Relaxed structures from a DFT study of Sc on Si's site at the Si core of the basal 90° Shockley partial in SiC (P63mc)

They can include metastable forms and reference structures, such as a clean host or a free molecule. Learned potentials proposed many of the starting structures, and made any amorphous part.

The defect in the dipole's cell (C448ScSi447, net moment 1 μB), relaxed in r2SCAN:
896
Lattice="19.5527 -20.1928 -1.5565 17.7566 20.1928 1.5522 0 0 12.3107" pbc="T T T"
Si 8.973 -2.385 -0.185
C 8.888 -5.505 -0.063
C 26.381 -2.778 -0.094
C 17.589 -17.961 -0.013
Si 19.379 -17.339 -0.009
C 19.46 -15.447 -0.01
Si 15.95 -14.785 -0.011
Si 21.248 -14.823 -0.011
C 15.974 -12.898 -0.011
C 21.284 -12.922 -0.014
Si 14.208 -12.271 -0.011
Si 19.513 -12.287 -0.012
Si 24.854 -12.307 -0.02
C 14.203 -10.4 -0.012
C 19.517 -10.397 -0.012
C 24.863 -10.397 -0.014
Si 12.427 -9.789 -0.014
Si 17.739 -9.765 -0.011
Si 23.078 -9.761 -0.012
Si 28.431 -9.753 -0.014
C 12.407 -7.916 -0.019
C 17.712 -7.874 -0.011
C 23.061 -7.857 -0.01
C 28.439 -7.82 -0.008
Si 8.881 -7.353 -0.035
Si 14.166 -7.282 -0.012
Si 19.481 -7.244 -0.01
Si 24.841 -7.21 -0.01
Si 30.237 -7.204 -0.021
C 14.123 -5.405 -0.009
C 19.422 -5.354 -0.008
C 24.791 -5.317 -0.007
C 30.271 -5.297 -0.032
Si 10.641 -4.887 -0.019
Si 5.41 -4.813 -0.021
Si 15.867 -4.748 -0.006
Si 21.185 -4.712 -0.01
Si 32.093 -4.682 -0.019
Si 26.565 -4.629 -0.013
C 10.651 -3.056 -0.009
C 5.494 -2.926 -0.019
C 15.766 -2.857 0.001
C 21.065 -2.816 -0.013
C 32.224 -2.778 -0.044
Si 13.983 -2.253 0.003
Si 3.795 -2.238 0.01
Si 19.253 -2.202 -0.005
Si 24.601 -2.161 -0.023
Si 30.439 -2.113 -0.026
C 13.782 -0.365 0.028
C 19.051 -0.314 -0.002
C 36.019 -0.301 -0.006
C 4.059 -0.345 0.071
Si 5.936 0.244 0.122
Si 11.989 0.23 0.071
Si 27.233 0.538 0.362
Si 9.406 0.206 1.202
C 8.072 -3.028 1.363
Si 25.075 0.503 1.428
C 8.969 2.097 1.413
C 20.239 -17.978 1.534
C 22.124 -15.465 1.529
C 16.813 -15.427 1.528
Si 18.591 -14.805 1.528
Si 23.923 -14.849 1.522
C 13.327 -12.878 1.528
C 18.625 -12.911 1.527
C 23.954 -12.939 1.521
Si 16.859 -12.278 1.527
Si 22.178 -12.297 1.525
C 11.548 -10.41 1.526
C 16.857 -10.397 1.527
C 22.186 -10.399 1.527
C 27.539 -10.405 1.522
Si 9.771 -9.807 1.524
Si 15.082 -9.775 1.527
Si 20.404 -9.765 1.528
Si 25.761 -9.749 1.524
C 9.762 -7.943 1.511
C 15.057 -7.893 1.526
C 20.379 -7.867 1.529
C 25.76 -7.824 1.529
Si 11.526 -7.325 1.526
Si 16.817 -7.257 1.529
Si 22.155 -7.233 1.529
Si 27.547 -7.154 1.533
C 6.257 -5.457 1.515
C 11.505 -5.464 1.529
C 16.762 -5.372 1.532
C 22.097 -5.34 1.531
C 27.548 -5.202 1.544
Si 8.029 -4.877 1.457
Si 13.237 -4.786 1.529
Si 18.516 -4.728 1.532
Si 23.87 -4.691 1.532
Si 29.439 -4.634 1.529
C 2.895 -2.871 1.541
C 13.163 -2.896 1.541
C 18.4 -2.834 1.534
C 23.744 -2.795 1.534
C 29.711 -2.8 1.522
Si 6.374 -2.358 1.526
Si 11.393 -2.31 1.526
Si 16.601 -2.217 1.542
Si 21.921 -2.188 1.532
Si 33.14 -2.174 1.526
C 21.691 -0.299 1.53
C 33.373 -0.275 1.506
Si 19.89 0.325 1.54
Si 35.175 0.341 1.527
Si 29.979 0.444 1.521
C 19.726 2.218 1.542
Si 5.186 2.798 1.544
Si 10.753 2.76 1.515
Si 16.153 2.822 1.546
Si 21.47 2.862 1.541
Si 31.883 2.917 1.542
C 5.252 4.699 1.535
C 10.689 4.662 1.53
C 16.068 4.713 1.543
C 21.398 4.746 1.546
C 31.935 4.796 1.543
Si 7.059 5.311 1.508
Si 12.47 5.318 1.539
Si 17.838 5.355 1.543
Si 28.429 5.46 1.548
C 7.078 7.232 1.526
C 12.444 7.229 1.54
C 17.799 7.25 1.543
C 23.12 7.279 1.547
C 28.426 7.323 1.543
Si 10.654 7.858 1.537
Si 16.013 7.871 1.543
Si 21.342 7.885 1.544
Si 26.651 7.915 1.548
C 10.657 9.777 1.541
C 16.008 9.765 1.543
C 21.33 9.763 1.542
C 26.643 9.775 1.538
Si 14.23 10.404 1.543
Si 19.559 10.395 1.543
Si 24.867 10.382 1.54
C 24.865 12.249 1.535
C 14.253 12.311 1.545
C 19.573 12.286 1.544
Si 16.042 12.931 1.545
Si 21.348 12.898 1.542
C 16.101 14.825 1.547
C 21.392 14.78 1.543
Si 17.897 15.45 1.548
Si 16.27 17.995 1.549
Sc 27.636 -2.212 1.591
C 11.154 -0.42 1.592
C 1.351 -0.316 1.551
C 16.388 -0.331 1.559
Si 3.158 0.304 1.568
Si 14.567 0.286 1.583
C 3.358 2.195 1.551
C 14.381 2.179 1.55
C 30.122 2.326 1.556
C 24.927 2.361 1.554
Si 26.675 2.988 1.603
C 26.668 4.843 1.573
Si 23.148 5.4 1.551
C 18.016 17.347 1.554
C 28.257 -0.122 1.721
C 6.747 -0.522 1.758
C 8.278 -0.526 2.471
Si 8.808 -2.357 2.905
Si 8.881 -7.34 3.045
C 8.877 -5.48 3.02
Si 10.615 -4.831 3.049
C 24.396 -0.256 3.014
C 30.833 -0.236 3.025
Si 7.944 2.721 2.971
C 7.956 4.644 3.026
C 17.584 -17.961 3.068
Si 19.375 -17.339 3.07
C 19.457 -15.447 3.068
Si 15.955 -14.778 3.067
Si 21.245 -14.822 3.067
C 15.978 -12.895 3.067
C 21.282 -12.921 3.065
Si 14.209 -12.274 3.069
Si 19.512 -12.288 3.067
Si 24.856 -12.309 3.057
C 14.205 -10.403 3.067
C 19.516 -10.398 3.067
C 24.865 -10.398 3.062
Si 12.43 -9.794 3.064
Si 17.738 -9.767 3.067
Si 23.079 -9.761 3.065
Si 28.431 -9.752 3.061
C 12.414 -7.926 3.059
C 17.711 -7.875 3.068
C 23.063 -7.855 3.067
C 28.439 -7.819 3.07
Si 14.168 -7.283 3.063
Si 19.48 -7.244 3.069
Si 24.843 -7.208 3.068
Si 30.237 -7.204 3.076
C 14.126 -5.406 3.064
C 19.42 -5.356 3.071
C 24.796 -5.314 3.07
C 30.272 -5.296 3.09
Si 5.411 -4.818 3.065
Si 15.866 -4.746 3.071
Si 21.183 -4.713 3.071
Si 32.097 -4.688 3.077
Si 26.57 -4.624 3.113
C 5.499 -2.941 3.073
C 10.573 -2.936 3.056
C 15.762 -2.853 3.078
C 21.059 -2.82 3.073
C 32.236 -2.792 3.099
Si 3.79 -2.248 3.08
Si 13.974 -2.247 3.085
Si 19.25 -2.203 3.075
Si 24.627 -2.158 3.079
Si 30.463 -2.116 3.057
C 13.696 -0.365 3.14
C 3.977 -0.349 3.11
C 19.042 -0.316 3.074
C 36.012 -0.299 3.077
Si 5.769 0.242 3.146
Si 0.513 0.323 3.094
Si 17.243 0.311 3.086
Si 22.544 0.353 3.054
Si 32.584 0.376 3.059
C 6.072 2.132 3.067
C 11.662 2.122 3.086
C 17.07 2.204 3.082
C 22.357 2.242 3.082
C 32.725 2.267 3.079
Si 2.494 2.832 3.093
Si 13.453 2.784 3.09
Si 18.825 2.842 3.079
Si 24.076 2.921 3.102
Si 34.499 2.878 3.078
Si 29.292 3.006 3.09
C 13.377 4.683 3.08
C 18.742 4.729 3.081
C 24.034 4.793 3.099
C 29.305 4.857 3.084
Si 9.76 5.282 3.064
Si 15.157 5.336 3.082
Si 20.501 5.372 3.083
Si 25.785 5.443 3.107
Si 31.076 5.442 3.082
C 9.758 7.211 3.074
C 15.123 7.24 3.082
C 20.464 7.26 3.083
C 25.771 7.309 3.09
Si 7.978 7.867 3.069
Si 13.333 7.863 3.081
Si 18.684 7.878 3.082
Si 23.994 7.901 3.085
Si 29.311 7.921 3.083
C 13.333 9.769 3.082
C 18.673 9.764 3.082
C 23.983 9.768 3.08
Si 11.554 10.423 3.08
Si 16.899 10.4 3.082
Si 22.211 10.389 3.081
C 11.57 12.345 3.083
C 16.921 12.298 3.084
C 22.217 12.269 3.08
Si 18.701 12.918 3.084
Si 23.99 12.867 3.073
Si 13.367 12.956 3.083
C 18.757 14.808 3.086
C 13.416 14.858 3.084
Si 20.542 15.427 3.084
Si 15.228 15.47 3.086
C 15.349 17.369 3.088
Si 18.919 17.98 3.094
Si 11.819 0.221 3.187
C 27.537 2.388 3.158
C 26.39 -2.77 3.253
Si 27.891 0.576 3.421
Si 8.341 0.215 4.293
C 8.059 -3.007 4.496
Si 30.003 0.543 4.492
C 8.798 2.083 4.502
C 20.237 -17.977 4.608
C 22.123 -15.463 4.604
C 16.808 -15.432 4.607
Si 18.588 -14.808 4.607
Si 23.922 -14.848 4.596
C 13.323 -12.887 4.607
C 18.623 -12.913 4.606
C 23.954 -12.937 4.596
Si 16.857 -12.28 4.607
Si 22.178 -12.296 4.603
C 11.548 -10.41 4.603
C 16.857 -10.397 4.607
C 22.187 -10.397 4.605
C 27.538 -10.406 4.597
Si 9.772 -9.808 4.598
Si 15.082 -9.773 4.605
Si 20.405 -9.763 4.606
Si 25.758 -9.752 4.603
C 9.763 -7.946 4.584
C 15.056 -7.891 4.604
C 20.383 -7.864 4.608
C 25.755 -7.832 4.607
Si 11.525 -7.322 4.589
Si 16.817 -7.256 4.607
Si 22.159 -7.228 4.607
Si 27.542 -7.179 4.614
C 6.258 -5.463 4.597
C 11.503 -5.458 4.582
C 16.761 -5.372 4.61
C 22.104 -5.333 4.611
C 27.531 -5.256 4.631
Si 8.02 -4.868 4.556
Si 13.242 -4.797 4.603
Si 18.514 -4.728 4.611
Si 23.878 -4.673 4.61
Si 29.335 -4.608 4.601
C 2.898 -2.866 4.621
C 13.177 -2.917 4.613
C 18.398 -2.835 4.614
C 23.738 -2.773 4.625
C 29.335 -2.633 4.584
Si 11.412 -2.363 4.626
Si 6.379 -2.299 4.608
Si 16.602 -2.218 4.617
Si 21.915 -2.182 4.616
Si 33.155 -2.173 4.617
C 1.367 -0.316 4.642
C 16.401 -0.331 4.624
C 21.685 -0.296 4.587
C 33.376 -0.277 4.612
Si 14.592 0.288 4.641
Si 19.885 0.327 4.605
Si 35.173 0.341 4.619
Si 25.12 0.387 4.596
C 3.373 2.189 4.635
C 14.397 2.181 4.623
C 19.72 2.219 4.618
C 24.963 2.284 4.633
C 30.148 2.392 4.625
Si 10.684 2.687 4.598
Si 5.206 2.784 4.628
Si 16.161 2.825 4.621
Si 21.463 2.863 4.618
Si 31.902 2.942 4.62
C 10.656 4.622 4.61
C 5.259 4.688 4.615
C 16.073 4.714 4.62
C 21.395 4.748 4.621
C 31.944 4.812 4.62
Si 7.066 5.297 4.588
Si 12.453 5.298 4.616
Si 17.841 5.356 4.62
Si 23.142 5.412 4.627
Si 28.428 5.451 4.632
C 7.081 7.224 4.603
C 12.436 7.218 4.617
C 17.8 7.251 4.621
C 23.116 7.286 4.624
C 28.427 7.317 4.624
Si 10.652 7.859 4.614
Si 16.014 7.871 4.62
Si 21.34 7.888 4.622
Si 26.651 7.914 4.627
C 10.657 9.777 4.618
C 16.008 9.766 4.62
C 21.328 9.765 4.62
C 26.643 9.773 4.616
Si 14.23 10.407 4.62
Si 19.558 10.395 4.621
Si 24.868 10.383 4.617
C 14.253 12.314 4.622
C 19.572 12.285 4.622
C 24.866 12.253 4.612
Si 16.042 12.932 4.623
Si 21.347 12.897 4.62
C 16.101 14.827 4.625
C 21.391 14.778 4.621
Si 17.897 15.451 4.626
C 18.015 17.35 4.633
Si 16.266 17.995 4.632
Si 27.333 -2.079 4.676
C 6.596 -0.402 4.687
Si 3.186 0.299 4.667
Si 26.672 2.979 4.677
C 26.664 4.838 4.651
C 11.023 -0.533 4.836
C 26.906 -0.224 4.779
C 9.482 -0.554 5.513
Si 8.973 -2.385 5.971
C 17.585 -17.963 6.143
Si 19.377 -17.341 6.147
C 19.458 -15.448 6.145
Si 15.943 -14.793 6.145
Si 21.247 -14.823 6.144
C 15.97 -12.904 6.144
C 21.284 -12.922 6.143
Si 14.206 -12.273 6.144
Si 19.513 -12.288 6.144
Si 24.853 -12.308 6.135
C 14.202 -10.401 6.143
C 19.517 -10.397 6.144
C 24.863 -10.398 6.141
Si 12.427 -9.789 6.142
Si 17.739 -9.766 6.145
Si 23.081 -9.756 6.143
Si 28.433 -9.76 6.139
C 12.407 -7.916 6.137
C 17.713 -7.874 6.145
C 23.07 -7.845 6.145
C 28.442 -7.834 6.146
Si 8.881 -7.354 6.12
Si 14.166 -7.282 6.143
Si 19.481 -7.243 6.146
Si 24.853 -7.197 6.145
Si 30.234 -7.205 6.137
C 8.888 -5.505 6.092
C 14.122 -5.406 6.147
C 19.421 -5.354 6.149
C 30.261 -5.287 6.132
Si 10.641 -4.887 6.136
Si 5.41 -4.813 6.134
Si 15.865 -4.748 6.149
Si 21.184 -4.71 6.148
Si 32.084 -4.689 6.142
C 10.651 -3.056 6.146
C 5.495 -2.927 6.136
C 32.17 -2.781 6.137
Si 30.373 -2.116 6.117
C 24.244 -0.262 6.105
C 30.654 -0.219 6.086
Si 22.49 0.349 6.131
Si 32.513 0.374 6.129
C 11.689 2.123 6.142
Si 7.955 2.725 6.09
C 7.96 4.647 6.125
Si 9.761 5.286 6.144
Si 7.979 7.867 6.145
C 24.82 -5.284 6.151
Si 26.614 -4.616 6.185
C 15.764 -2.857 6.156
C 21.054 -2.815 6.153
Si 13.982 -2.253 6.158
Si 3.796 -2.238 6.166
Si 19.246 -2.201 6.154
Si 24.625 -2.127 6.167
C 13.782 -0.365 6.183
C 4.06 -0.345 6.226
C 19.048 -0.314 6.155
C 36.02 -0.302 6.153
Si 11.989 0.23 6.226
Si 0.508 0.324 6.169
Si 17.236 0.311 6.167
C 6.103 2.141 6.183
C 17.067 2.204 6.163
C 22.348 2.244 6.153
C 32.706 2.26 6.157
C 27.52 2.357 6.227
Si 2.491 2.835 6.168
Si 13.465 2.796 6.153
Si 18.824 2.84 6.16
Si 24.068 2.931 6.155
Si 34.49 2.871 6.159
Si 29.274 2.952 6.178
C 13.383 4.689 6.155
C 18.742 4.728 6.16
C 24.03 4.799 6.16
C 29.296 4.822 6.169
Si 15.16 5.339 6.157
Si 20.501 5.371 6.161
Si 25.783 5.444 6.182
Si 31.067 5.428 6.16
C 9.759 7.213 6.151
C 15.125 7.241 6.158
C 20.464 7.26 6.161
C 25.77 7.31 6.168
Si 13.335 7.861 6.155
Si 18.684 7.877 6.16
Si 23.994 7.902 6.163
Si 29.311 7.922 6.16
C 13.335 9.766 6.157
C 18.673 9.764 6.16
C 23.983 9.768 6.157
Si 11.556 10.416 6.158
Si 16.899 10.399 6.16
Si 22.211 10.389 6.158
C 11.577 12.331 6.163
C 16.92 12.298 6.161
C 22.217 12.268 6.157
Si 13.371 12.95 6.163
Si 18.701 12.918 6.161
Si 23.991 12.865 6.152
C 13.425 14.849 6.168
C 18.758 14.809 6.164
Si 20.543 15.43 6.163
Si 15.232 15.467 6.168
C 15.358 17.366 6.176
Si 18.921 17.98 6.176
C 26.56 -2.677 6.267
Si 5.936 0.244 6.278
Si 27.182 0.542 6.516
Si 9.405 0.206 7.357
C 8.073 -3.028 7.518
Si 8.029 -4.877 7.612
Si 25.075 0.529 7.568
C 8.969 2.097 7.568
C 20.239 -17.979 7.688
C 22.124 -15.466 7.684
C 16.81 -15.43 7.683
Si 18.588 -14.807 7.683
Si 23.923 -14.85 7.677
C 13.326 -12.881 7.684
C 18.623 -12.912 7.682
C 23.954 -12.939 7.676
Si 16.857 -12.28 7.682
Si 22.179 -12.295 7.68
C 11.548 -10.41 7.682
C 16.857 -10.398 7.682
C 22.188 -10.395 7.682
C 27.539 -10.409 7.677
Si 9.771 -9.807 7.679
Si 15.082 -9.775 7.682
Si 20.406 -9.762 7.683
Si 25.759 -9.753 7.679
C 9.762 -7.943 7.667
C 15.057 -7.893 7.681
C 20.384 -7.863 7.685
C 25.758 -7.831 7.684
Si 11.526 -7.324 7.681
Si 16.817 -7.257 7.684
Si 22.16 -7.227 7.684
Si 27.547 -7.188 7.688
C 6.257 -5.457 7.671
C 11.504 -5.464 7.684
C 16.761 -5.372 7.687
C 22.106 -5.332 7.686
C 27.553 -5.269 7.698
Si 13.236 -4.786 7.685
Si 18.513 -4.728 7.687
Si 23.881 -4.678 7.688
Si 29.382 -4.657 7.686
C 2.898 -2.872 7.696
C 13.162 -2.895 7.697
C 18.392 -2.834 7.691
C 23.757 -2.783 7.689
C 29.454 -2.758 7.685
Si 6.375 -2.358 7.681
Si 11.393 -2.31 7.681
Si 16.597 -2.217 7.697
Si 21.92 -2.181 7.688
Si 33.12 -2.176 7.682
C 11.154 -0.42 7.747
C 1.354 -0.316 7.706
C 16.387 -0.33 7.715
C 21.691 -0.295 7.686
C 33.366 -0.28 7.661
Si 3.159 0.303 7.723
Si 14.566 0.286 7.739
Si 19.89 0.327 7.696
Si 35.171 0.338 7.682
Si 29.936 0.398 7.679
C 3.359 2.195 7.706
C 14.381 2.179 7.706
C 19.725 2.219 7.698
C 30.09 2.29 7.713
C 24.917 2.381 7.708
Si 5.187 2.798 7.699
Si 10.753 2.759 7.67
Si 16.153 2.822 7.701
Si 21.469 2.863 7.696
Si 31.865 2.898 7.7
C 5.252 4.699 7.69
C 10.689 4.662 7.686
C 16.068 4.713 7.698
C 21.397 4.747 7.701
C 26.667 4.846 7.729
C 31.924 4.782 7.699
Si 7.059 5.31 7.663
Si 12.47 5.318 7.694
Si 17.838 5.355 7.698
Si 23.147 5.402 7.707
Si 28.428 5.46 7.704
C 7.078 7.232 7.681
C 12.445 7.228 7.695
C 17.799 7.25 7.698
C 23.119 7.28 7.703
C 28.426 7.323 7.698
Si 10.655 7.856 7.692
Si 16.014 7.87 7.698
Si 21.342 7.886 7.7
Si 26.651 7.916 7.704
C 10.658 9.773 7.696
C 16.008 9.765 7.699
C 21.329 9.763 7.698
C 26.643 9.776 7.694
Si 14.23 10.403 7.698
Si 19.559 10.395 7.698
Si 24.866 10.382 7.695
C 24.865 12.249 7.69
C 14.254 12.309 7.701
C 19.574 12.286 7.699
Si 16.043 12.929 7.701
Si 21.348 12.898 7.697
C 16.102 14.824 7.705
C 21.392 14.779 7.698
Si 17.898 15.449 7.705
C 18.017 17.346 7.713
Si 16.27 17.994 7.711
Si 27.654 -2.098 7.755
Si 26.667 2.992 7.757
C 6.748 -0.522 7.913
C 28.164 -0.239 7.88
C 8.278 -0.526 8.627
Si 8.808 -2.357 9.061
Si 7.944 2.721 9.127
C 17.585 -17.961 9.22
Si 19.375 -17.339 9.224
C 19.457 -15.447 9.222
Si 15.954 -14.779 9.223
Si 21.245 -14.821 9.221
C 15.978 -12.895 9.223
C 21.283 -12.921 9.219
Si 14.209 -12.274 9.223
Si 19.512 -12.287 9.221
Si 24.855 -12.31 9.213
C 14.205 -10.403 9.222
C 19.517 -10.397 9.221
C 24.865 -10.4 9.218
Si 12.43 -9.794 9.22
Si 17.739 -9.766 9.222
Si 23.082 -9.757 9.22
Si 28.433 -9.76 9.218
C 12.414 -7.926 9.215
C 17.712 -7.875 9.222
C 23.07 -7.847 9.223
C 28.442 -7.834 9.226
Si 8.88 -7.34 9.201
Si 14.168 -7.283 9.218
Si 19.48 -7.244 9.223
Si 24.853 -7.2 9.223
Si 30.234 -7.205 9.229
C 8.877 -5.48 9.175
C 14.125 -5.407 9.22
C 19.42 -5.355 9.225
C 24.821 -5.289 9.223
C 30.263 -5.288 9.237
Si 5.411 -4.819 9.22
Si 10.615 -4.831 9.205
Si 15.865 -4.746 9.226
Si 21.183 -4.712 9.224
Si 32.09 -4.696 9.228
Si 26.616 -4.622 9.225
C 5.5 -2.941 9.228
C 10.573 -2.936 9.212
C 15.76 -2.853 9.234
C 21.051 -2.819 9.219
C 32.188 -2.798 9.232
C 26.564 -2.687 9.202
Si 3.791 -2.248 9.236
Si 13.973 -2.247 9.241
Si 19.245 -2.203 9.227
Si 24.663 -2.131 9.197
Si 30.408 -2.119 9.231
C 19.043 -0.316 9.229
C 36.013 -0.301 9.229
C 24.407 -0.242 9.159
C 30.816 -0.248 9.175
Si 0.514 0.322 9.248
Si 17.243 0.311 9.242
Si 22.55 0.356 9.206
Si 32.571 0.366 9.211
C 6.072 2.132 9.222
C 11.662 2.122 9.241
C 17.07 2.205 9.238
C 22.356 2.244 9.237
C 32.716 2.259 9.232
Si 2.494 2.832 9.248
Si 13.453 2.784 9.245
Si 18.825 2.842 9.235
Si 34.493 2.874 9.232
Si 29.284 3 9.248
C 7.956 4.644 9.181
C 13.378 4.682 9.236
C 18.742 4.729 9.237
C 29.303 4.851 9.238
Si 9.76 5.281 9.22
Si 15.157 5.336 9.238
Si 20.501 5.372 9.239
Si 31.073 5.439 9.238
C 9.759 7.209 9.23
C 15.123 7.239 9.237
C 20.464 7.26 9.238
C 25.77 7.31 9.246
Si 7.978 7.865 9.224
Si 13.334 7.862 9.236
Si 18.684 7.877 9.237
Si 23.994 7.902 9.241
Si 29.311 7.92 9.237
C 13.333 9.768 9.237
C 18.674 9.764 9.237
C 23.983 9.768 9.235
Si 11.553 10.42 9.235
Si 16.9 10.399 9.237
Si 22.211 10.389 9.236
C 11.57 12.344 9.239
C 16.922 12.296 9.239
C 22.217 12.269 9.235
Si 18.702 12.917 9.239
Si 23.99 12.867 9.229
Si 13.368 12.952 9.238
C 18.759 14.806 9.241
C 13.415 14.853 9.239
Si 20.543 15.427 9.239
Si 15.226 15.467 9.241
C 15.336 17.368 9.243
Si 18.923 17.979 9.249
C 13.695 -0.365 9.296
C 3.978 -0.349 9.265
Si 5.769 0.241 9.301
Si 11.819 0.221 9.343
C 27.534 2.374 9.304
Si 24.072 2.927 9.257
C 24.033 4.798 9.256
Si 25.784 5.445 9.262
Si 27.876 0.562 9.593
Si 8.341 0.215 10.448
Si 29.994 0.541 10.647
C 9.763 -7.946 10.739
Si 11.525 -7.322 10.745
C 11.503 -5.458 10.738
Si 8.02 -4.868 10.712
C 8.059 -3.007 10.651
C 23.744 -2.773 10.729
Si 21.919 -2.183 10.748
C 21.693 -0.296 10.739
C 8.797 2.083 10.658
Si 7.066 5.297 10.743
C 20.237 -17.977 10.762
C 22.123 -15.463 10.758
C 16.812 -15.43 10.761
Si 18.59 -14.807 10.762
Si 23.922 -14.848 10.752
C 13.324 -12.885 10.762
C 18.624 -12.912 10.761
C 23.954 -12.937 10.752
Si 16.859 -12.278 10.761
Si 22.178 -12.296 10.757
C 11.548 -10.41 10.759
C 16.857 -10.396 10.761
C 22.187 -10.397 10.758
C 27.538 -10.407 10.755
Si 9.772 -9.808 10.754
Si 15.082 -9.773 10.76
Si 20.405 -9.763 10.76
Si 25.758 -9.753 10.757
C 15.056 -7.89 10.759
C 20.382 -7.864 10.761
C 25.755 -7.833 10.762
Si 16.817 -7.256 10.761
Si 22.159 -7.229 10.762
Si 27.542 -7.18 10.763
C 6.258 -5.463 10.752
C 16.761 -5.372 10.764
C 22.104 -5.333 10.761
C 27.53 -5.258 10.769
Si 13.242 -4.798 10.759
Si 18.514 -4.728 10.765
Si 23.878 -4.676 10.758
Si 29.336 -4.608 10.767
C 2.898 -2.866 10.776
C 13.177 -2.917 10.769
C 18.398 -2.835 10.768
C 29.338 -2.633 10.774
Si 11.412 -2.363 10.782
Si 6.379 -2.299 10.764
Si 16.602 -2.218 10.772
Si 33.159 -2.174 10.752
Si 27.33 -2.09 10.81
C 6.596 -0.402 10.843
C 1.367 -0.316 10.796
C 16.401 -0.331 10.78
C 33.378 -0.278 10.757
Si 3.186 0.299 10.822
Si 14.592 0.288 10.796
Si 19.889 0.327 10.76
Si 35.174 0.341 10.77
Si 25.121 0.385 10.754
C 3.373 2.189 10.79
C 14.397 2.181 10.779
C 19.721 2.219 10.774
C 24.963 2.282 10.787
C 30.147 2.392 10.778
Si 10.684 2.687 10.754
Si 5.206 2.784 10.783
Si 16.161 2.825 10.777
Si 21.464 2.862 10.774
Si 31.901 2.941 10.775
Si 26.672 2.976 10.828
C 10.656 4.621 10.765
C 5.259 4.688 10.77
C 16.073 4.714 10.775
C 21.395 4.747 10.778
C 26.665 4.835 10.802
C 31.944 4.812 10.775
Si 12.453 5.298 10.771
Si 17.841 5.356 10.776
Si 23.143 5.411 10.784
Si 28.428 5.451 10.786
C 7.081 7.224 10.759
C 12.437 7.217 10.773
C 17.8 7.251 10.776
C 23.116 7.286 10.781
C 28.427 7.317 10.778
Si 10.653 7.856 10.769
Si 16.015 7.871 10.775
Si 21.34 7.888 10.778
Si 26.651 7.914 10.782
C 10.658 9.773 10.773
C 16.009 9.765 10.776
C 21.328 9.765 10.775
C 26.643 9.774 10.771
Si 14.231 10.405 10.775
Si 19.558 10.395 10.776
Si 24.868 10.383 10.773
C 14.254 12.312 10.776
C 19.573 12.285 10.777
C 24.866 12.253 10.767
Si 16.043 12.93 10.777
Si 21.347 12.897 10.775
C 16.102 14.824 10.778
C 21.391 14.778 10.777
Si 17.898 15.451 10.78
C 18.017 17.349 10.784
Si 16.269 17.994 10.78
C 26.894 -0.236 10.939
C 11.023 -0.533 10.992
C 9.482 -0.554 11.669
C 30.681 -0.207 12.237
Si 7.955 2.725 12.246
C 24.253 -0.275 12.26
Si 0.507 0.324 12.323
Si 17.237 0.311 12.322
Si 22.495 0.347 12.29
Si 32.524 0.379 12.279
C 6.102 2.141 12.339
C 11.689 2.123 12.297
C 17.068 2.203 12.318
C 22.351 2.241 12.31
C 32.715 2.265 12.31
Si 2.491 2.835 12.322
Si 13.465 2.796 12.309
Si 18.825 2.84 12.315
Si 24.073 2.924 12.311
Si 34.495 2.874 12.312
Si 29.282 2.958 12.333
C 7.96 4.647 12.281
C 13.383 4.689 12.311
C 18.742 4.727 12.315
C 24.033 4.794 12.317
C 29.298 4.827 12.323
Si 9.76 5.286 12.3
Si 15.16 5.339 12.312
Si 20.501 5.37 12.317
Si 25.785 5.441 12.336
Si 31.069 5.432 12.316
C 9.759 7.213 12.307
C 15.125 7.24 12.313
C 20.464 7.259 12.316
C 25.77 7.307 12.323
Si 7.979 7.867 12.302
Si 13.335 7.861 12.311
Si 18.684 7.877 12.316
Si 23.994 7.901 12.319
Si 29.311 7.922 12.315
C 13.335 9.766 12.313
C 18.673 9.764 12.315
C 23.984 9.767 12.313
Si 11.556 10.416 12.312
Si 16.899 10.399 12.315
Si 22.211 10.388 12.314
C 11.577 12.331 12.315
C 16.921 12.298 12.317
C 22.217 12.268 12.313
Si 13.371 12.949 12.316
Si 18.701 12.918 12.316
Si 23.991 12.865 12.308
C 13.426 14.848 12.317
C 18.758 14.809 12.318
Si 20.543 15.43 12.318
Si 15.233 15.467 12.317
C 15.36 17.365 12.315
Si 18.922 17.98 12.329
C 27.522 2.36 12.374
